MgRhSn [F-43m] was studied in r2SCAN, where its density of states at the Fermi level equals 0.54 per eV per atom.